Calculated properties

Calculations on the reaction C4H4N* + H* → pyrrole at a full inhibitor layer of pyrrole (bound by pyrrole + OH* → C4H4N* + H2O; 2.7 per nm²) on amorphous Al2O3 with 7.2 OH per nm² (1.11 nm² cell) with transition-state theory on r2SCAN+rVV10 (remark: this method missed its lab check on layers' densities and losses; one patch of a glass that a learned potential made; the slab has a lower form) yield a log10(net TOF / s⁻¹) at 150 °C, without competing reactions of 7.0, a log10(net TOF / s⁻¹) at 250 °C, without competing reactions of 8.2, a log10(net TOF / s⁻¹) at 350 °C, without competing reactions of 9.0 and a log10(net TOF / s⁻¹) at 450 °C, without competing reactions of 9.5.
Calculations on an isolated slab with 6 metal-atom layers built from bulk P21/c HfO2 in the (100) orientation (each surface carrying 3 added H2O per 27 Å²) with one-shot HSE06 on r2SCAN+rVV10 orbitals and geometries (remark: not checked against measurements) yield a formation energy relative to monoclinic P21/c bulk and gas-phase H2O at 0 K of -64.1 meV per cation.
Calculations on the Ge(GeH3)3-H + HO2⁻ reaction (aqueous Ge–H oxidation, Ge cluster model) (extra explicit H2O: 3, etchant: 1 mol/L, mechanism: one-step oxidation) with ωB97M-V/C-PCM//B3LYP-D4 (remark: this method missed its lab check; probably too high, as this functional overestimates saddles with a long O-O bond) yield a free energy of activation (ΔG‡) measured from the separate reactants for rupture of the Ge-H and O-O bonds to give new Ge-O and H-O bonds at 25 °C of 135.3 kJ mol⁻¹.
Calculations on an O atom (bonded to 2 In and 2 Zn; 3.34 Å from the defect) at an O vacancy (charge 0; the missing O was bonded to 2 In and 2 Zn; nearest metals In at 1.5 Å, Zn at 1.9 Å, In at 2.6 Å, Zn at 3.0 Å and Zn at 3.0 Å) in amorphous indium-zinc oxide (1:2 In:Zn) with DFT-r2SCAN (remark: such values missed their lab check; a learned potential made the glass) yield a ¹⁷O QCC (C_Q) of 2.23 MHz and an electric-field-gradient (EFG) asymmetry η of 0.44.
With rev-vdW-DF2, we obtain for trifluoroacetylacetone (enol) adsorbed on Ir(111), with a quarter layer of O in fcc hollows (2×2) (coverage 0.98 × 10¹⁴ cm⁻², molecular state) (remark: not checked against measurements; a bond of the surface opens) an adsorption energy, negative when adsorption is favourable of -1.57 eV.
With r2SCAN+rVV10, we obtain for the reaction C2H2(g) → C2H2* (addition to dangling bonds; one C atom bonds to the bare site) at a bare C atom on otherwise H-covered 4H-SiC(000-1) (C-H at a neighbouring site, 0.98 nm² periodic surface cell) (remark: this method missed its lab check on barriers) an activation barrier from the adsorbed state of 0.19 eV, a saddle-point energy relative to the separated reactants of -0.04 eV and a reverse activation energy of 1.34 eV.
With rev-vdW-DF2, we obtain for TiCp(NMe2)3 adsorbed on bare C54-TiSi2(001) (coverage 0.64 per nm², intact) (remark: the thin slab distorts; the surface is metastable, as it has a lower form) a shortest bond from adsorbate H to surface Ti of 2.19 Å.
With DFT-r2SCAN, we obtain for the (Hf_{In}–O_{i}) defect complex in bixbyite indium(III) oxide in Ia-3 (net charge -1, at the In lattice position having 6 O atoms 2.13 to 2.23 Å away) a Bader atomic charge at a single O site (distance to defect centre: 1.0 Å) of -1.27 e, a 3-atom average of the O net atomic charge (Bader) at 2.1 Å from the defect center of -1.30 e, a Bader atomic charge at a single O site (distance to defect centre: 2.6 Å) of -1.33 e, a 3-atom average of the In net atomic charge (Bader) at 2.8 Å from the defect center of 1.96 e, a Bader atomic charge at a single O site (distance to defect centre: 3.0 Å) of -1.32 e and a Bader atomic charge at a single O site (distance to defect centre: 3.2 Å) of -1.28 e.
With r2SCAN on r2SCAN+rVV10 geometries, we obtain for free-standing SnO2 in the rutile structure (P42/mnm, (101) slab, thickness = 6 cation layers) (each surface carrying 3 added HF per 27 Å²) (remark: not checked against measurements) a surface energy γ (mean of both faces, relative to the crystal and free HF at 0 K) of -1.03 J/m², a formation energy from bulk rutile (P42/mnm) and free HF molecules at 0 K of -290.2 meV per cation and an energy of adsorption on the initially bare film, per HF (negative when energetically favoured) of -1.555 eV.
With transition-state theory on rev-vdW-DF2//r2SCAN+rVV10, we obtain for the reaction N-H* + Hf(NEtMe)4 → N-Hf(NEtMe)3* + HNEtMe (Hf(NEtMe)4 = tetrakis(ethylmethylamido)hafnium) at a full inhibitor layer of acetylacetone (enol) (bound by Hacac + NH2* → C5H7O2* + NH3; 3.4 per nm²), less one molecule per cell, on amorphous Si3N4 surface with 4.3 NH2 nm⁻² and 4.3 NH nm⁻² (supercell area 1.16 nm², p_gas = 10 Pa) (remark: not checked against measurements; crowded by its periodic images; from a constrained structure, not a true saddle; its edge-sharing tetrahedra may be unusually reactive; one patch of a glass that a learned potential made; the slab has a lower form; with estimated vibrations) an activation energy of the reaction from the adsorbed state, from the local Arrhenius slope at 250 °C of 2.67 eV and a log10[k(250 °C)/s⁻¹] for the adsorbed precursor state reacting of -12.7.
With PBE0-D3(BJ)//ωB97X-D3(BJ), we obtain for the gas-phase dissociation AlMe2(OSiMe3) → AlMe(OSiMe3) + CH3 (remark: not checked against measurements) a BDE at 0 K of 3.39 eV.
With LAK on r2SCAN geometries, we obtain for an O atom (bonded to 2 Ga and 1 Zn; to 1 In and 2 Ga without the defect; 1.95 Å from the defect) at an O vacancy (charge +2; the missing O was bonded to 2 Ga and 1 Zn; nearest metals Zn at 1.7 Å, Ga at 2.6 Å, Ga at 2.8 Å, Ga at 3.6 Å and Ga at 3.7 Å) in amorphous InGaZnO4 of low density (5.24 g/cm³) (remark: such values missed their lab check; a learned potential made the glass; includes a lasting rearrangement of the glass) a ¹⁷O QCC (C_Q) of 5.65 MHz.
With harmonic transition-state theory on RPBE//rev-vdW-DF2, we obtain for the reaction star-C4* → CCC* + C* on Al/Ir-terminated IrAl(110) (star-C4: three bare carbon atoms around a fourth) a log10(k_f/s⁻¹) at 200 °C of 5.6, a log10(k_f/s⁻¹) at 300 °C of 7.0, a log10(k_f/s⁻¹) at 400 °C of 7.9 and a log10 k_b (s⁻¹ per site, unit coverages) at 300 °C of 0.6.
With DFT-PBEsol, we obtain for decohesion at a (0001) layer of palladium atoms substituting for cobalt in cobalt (Co) in P6_3/mmc (4.78 Pd atoms/nm² (1 per 4 primitive surface cells), charge-neutral supercell, cleaved between atomic layers 1.98 Å apart) (remark: not checked against measurements) a change in work of separation per Pd solute atom vs. the undoped crystal, without surface relaxation of -0.54 eV, a theoretical cohesive strength for rigid-block separation of 34.1 GPa and a relative change in maximum cleavage stress compared with the pristine crystal of -6.0 %.
With LAK on r2SCAN geometries, we obtain for 4H-SiC:Te (P63mc, 1.56% of Si sites, [Te] = 7.6×10²⁰ cm⁻³) (periodic neutral impurity centers of 3m symmetry, hexagonal site with a first shell of 4 C, pristine r2SCAN lattice vectors, non-SOC calculation) (remark: not checked against measurements; another form is close in energy, and other methods may prefer it) a calculated mean energy of the Te p level in the gap (above the valence band edge) of 2.03 eV, a calculated bottom of the Te p level in the gap (above the valence band edge) of 1.79 eV, a calculated top of the Te p level in the gap (above the valence band edge) of 2.11 eV, a filling fraction of the gap level with Te p character of 100 % and a share on Te of the Te p level in the gap of 33 %.
With DFT-r2SCAN, we obtain for a Zn atom (neighbours O at 1.92, 1.97, 1.99 and 2.02 Å; nearest metal Zn at 2.71 Å; 2.52 Å from the defect) at interstitial H (charge +1; as a hydroxyl; nearest metals Zn at 2.4 Å, Zn at 2.4 Å, Zn at 2.4 Å, Zn at 2.5 Å and Zn at 2.5 Å) in amorphous indium-zinc oxide (1:5 In:Zn) (remark: not checked against measurements; a learned potential made the glass; without the cell's charged background, about 0.2 eV higher per unit of positive charge; with the core hole its sign may differ) an initial-state Zn 1s core-level shift (CLS) from the mean Zn binding energy in the defect-free film of 0.11 eV and an initial-state Zn 1s core-level shift (CLS) from the same atom's binding energy in the pristine structure of -0.14 eV.
With DFT-PBEsol, we obtain for Ag impurity at the Σ9 (114)[1-10] symmetric tilt grain boundary in face-centered cubic Cu (Γ = 1/1.08 atoms/nm²) (remark: the same calculation in r2SCAN missed its lab check) a lowest segregation energy, referenced to a substitutional site in bulk Cu (negative values favour segregation) of -0.48 eV.
With LC-ωPBE-D3(BJ)/SMD//B3LYP-D4, we obtain for the aqueous reaction NH3 + GeH2(GeH3)2 → GeH4 + GeH2(NH2)(GeH3) (undissociated molecules at 1 mol/L in pure water, no explicit solvent) (remark: checked against only a few measurements) a ΔG at 25 °C of 39.4 kJ mol⁻¹.
Calculations on a Ga atom (bonded to 6 O; to 4 O without the defect; 3.95 Å from the defect) at interstitial H (charge -1; as H on metal; nearest metals In at 1.9 Å, In at 2.0 Å, Zn at 2.8 Å, In at 2.9 Å and Ga at 3.2 Å) in amorphous indium gallium zinc oxide with an atomic ratio of In:Ga:Zn = 1:4:1 with DFT-r2SCAN (remark: such values missed their lab check; a learned potential made the glass; usually not the lowest form at this charge) yield a ⁷¹Ga quadrupole coupling C_Q (eQV_zz/h) of 25.9 MHz and an electric-field-gradient (EFG) asymmetry η of 0.35.
Calculations on the gas-phase dissociation GaMe2(OMe)⁺ → GaMe2 + OCH3⁺ (rearranged) with ωB97M-V//ωB97X-D3(BJ) (remark: not checked against measurements) yield an energy change on dissociation at 0 K of 2.39 eV.
With PBE0-D3(BJ), we obtain for gaseous Sr(OH)2 a distance from the central Sr to the ligand O atom of 2.152 Å, an IAO atomic charge at the Sr center of 1.93 e and a net atomic charge of the central strontium atom by Bader partitioning of 1.67 e.
Calculations on a freestanding (110) thin film (t = 1.13 nm) of cobalt disilicide (CoSi2) in Fm-3m (6 atomic layers thick, top surface covered by an ordered fluorine overlayer at 5 atoms nm⁻²) with DFT-r2SCAN yield an adsorption height of F relative to the highest film atom of 1.52 Å and a shortest F–Si adsorbate–substrate distance of 1.64 Å.
Calculations on Ni(PF3)2(a) → Ni(PF3)(a) + PF3(a), NiAl(110), Al/Ni termination with rev-vdW-DF2 (remark: this method puts whole depositions too far uphill) yield a reaction energy relative to isolated adsorbed species, without coadsorbate interactions of 0.34 eV.
Calculations on one Cl2 molecule in Si28B6P4O75 model of BPSG with three B and two P for every 14 Si (most favorable site in one cell, center to nearest glass atom 2.91 Å before insertion, shortest contact after insertion 2.66 Å for Cl–O, no thermal motion) with r2SCAN+rVV10 (remark: the glass is a bond-switching model) yield a harmonic wavenumber ν̃ of the highest-frequency guest mode in a rigid glass matrix of 530 cm^-1, a 2nd highest harmonic normal-mode frequency of the gas species with the glass network fixed of 150 cm^-1, a 3rd highest harmonic frequency from the guest-only partial Hessian of 130 cm^-1, a 4th highest harmonic frequency of the guest (host atoms fixed) of 90 cm^-1, a 5th highest harmonic frequency of the guest (host atoms fixed) of 80 cm^-1 and a 6th highest harmonic frequency of the guest (host atoms fixed) of 50 cm^-1.